{"formula": "splitting of RhCl(PF3)2* into co-products RhCl(PF3)* and PF3* on the (111) face of rhodium", "xc": "r2SCAN+rVV10//rev-vdW-DF2", "remark": "the same calculation in rev-vdW-DF2 missed its lab check; it probably has a faster way to split; the slab's lower magnetic state isn't used", "activation barrier from the adsorbed reactant [eV]": 0.19, "energy of the transition state relative to the gas-phase reactant [eV]": -3.67}